Calculated properties

We ran rSCAN on Sc2SbBi (R-3m) (remark: doubtful: it includes the strain energy of another functional's geometry) and found that its energy of formation is -1.0 eV/atom. When IrAg2CuAl4 (P3m1) is calculated with r2SCAN meta-GGA, the energy of formation is -0.3 eV/atom. When Hf2NiAl3 (R-3m) is calculated with r2SCAN meta-GGA, the volume is 16 Å³/atom. We ran HSE03 on Cr2AuSe4 (Fd-3m) and found that its largest spin moment on one atom is 3.170 μB. We ran r2SCAN meta-GGA on Au8In2Bi (P-1) (-0.8% biaxial strain in the (100) plane) and found that its lattice constant a is 5.347 Å, its lattice constant b is 5.674 Å, its lattice constant c is 7.953 Å, its density is 14.98 g/cm³, its mean distance to the nearest neighbour is 2.833 Å and its shortest distance from Au to its first shell of neighbours is 2.750 Å. We ran DFT (PBEsol) on Au2WSe (R-3m) and found that its bulk modulus is 136 GPa. We ran DFT (PBEsol) on Ti5Cr3 (P4/mmm) and found that its energy of formation is 0.1 eV/atom. When In5GaAl2N2P6 (Cm) (ε_[001] = +2%, uniaxial) is calculated with MACE-MPA-0 (machine-learned potential), the volume is 22 Å³/atom. We ran DFT (PBEsol) on Sr2MoCdO6 (Fm-3m) (using the Sr2UCdO6 cell parameters) (remark: doubtful) and found that its hole mass (harmonic mean over directions) is 1.677 m_e. When Ag7Sn (Fmmm) is calculated with r²SCAN+SOC, the energy of formation is 0.0 eV/atom. We ran LDA (VWN) on GaSb (P2/m) (using the GaBi cell parameters) and found that its density of states within about 0.2 eV of the Fermi level is 0.494 states/eV per atom and its mean Fermi velocity is 9.434 10⁵ m/s. We ran HSE06 hybrid DFT on SrTaF7 (P21/m) and found that its computed band gap is 7.8 eV. When SrBa2YTe4 (P2/m) is calculated with r2SCAN meta-GGA, the elastic Debye temperature is 204.7 K. When Co6Zn3Al2Ga (Cmmm) (using the Ir6Zn3Al2Ga cell parameters) is calculated with GAM, the density of states within about 0.4 eV of the Fermi level is 1.435 states/eV per atom. We ran DD-PBE0 on C14H14N4O4 (P-1) (+4.5% biaxial (100) strain at constant perpendicular cell length) and found that its computed band gap is 5.2 eV. We ran r2SCAN meta-GGA on MgHfN2 (I41/amd) and found that its lattice constant a is 4.406 Å, its lattice constant c is 9.118 Å, its density is 8.662 g/cm³ and its mean distance to the nearest neighbour is 2.190 Å. When SrAg2SiS3Se (P1) is calculated with r2SCAN meta-GGA, the lattice constant a is 6.167 Å, the lattice constant b is 6.189 Å, the lattice constant c is 6.192 Å, the density is 4.615 g/cm³ and the mean distance to the nearest neighbour is 2.369 Å. When Ge4SSe2Te (P2/m) (P = 1.5 GPa) is calculated with SevenNet-l3i5 (machine-learned potential), the volume is 23 Å³/atom. We ran PBEsol+D3(BJ) on CuInBr4 (C2/m) (remark: doubtful) and found that its hole mass (harmonic mean over directions) is 1.540 m_e. We ran HSE06 hybrid DFT on Nb7Mn (I4/mmm) and found that its density of states within about 0.2 eV of the Fermi level is 0.829 states/eV per atom. We ran HSE06 hybrid DFT on SrPdBr6 (R-3) (ε_[1-100] = +2%, uniaxial) and found that its computed smallest direct gap is 1.894 eV. When PuIn3 (Pm-3m) is calculated with HSE06 hybrid DFT (remark: not the ground state), the computed band gap is 0.0 eV. We ran vdW-DF2 on Ag2MgI4 (Cmmm) (remark: doubtful) and found that its hole mass (harmonic mean over directions) is 0.517 m_e. When TaNb2N3 (Immm) (P = 3 GPa) is calculated with PET-OMat-S (machine-learned potential), the volume is 11 Å³/atom. We ran PET-OMat-S (machine-learned potential) on Sn7Ga2O6 (C2/m) and found that its bulk modulus is 48 GPa. We ran r2SCAN meta-GGA on InGa3N3Sb (Cm) (+2.4% (001) biaxial strain) and found that its longest distance from In to its first shell of neighbours is 2.450 Å and its strain normal to the (001) plane is -2.625 %. We ran r2SCAN meta-GGA on Na3LiS4 (Amm2) and found that its hole mass (harmonic mean over directions) is 2.293 m_e. When Sr2AlNbO6 (P4/mmm) (ε_[001] = -1%, uniaxial) is calculated with HSE12, the computed band gap is 2.3 eV. When TlGeTe3 (P21/m) (at 0.5 GPa) is calculated with DFT (PBEsol) (remark: doubtful: the cells may differ in a second way, such as a distortion that only some of them made, so their differences needn't come from the stated change), the density of states within about 0.2 eV of the Fermi level is 0.391 states/eV per atom. When Ca6HfS8 (Fm-3m) is calculated with DFT (PBEsol), the bulk modulus is 55 GPa. When Ti3Ni3PtSb4 (Cm) is calculated with r2SCAN meta-GGA, the mean electron mass is 0.83 m_e. When Ca2PdPt5Al4 (Cmmm) is calculated with HSEsol, the computed band gap is 0.0 eV.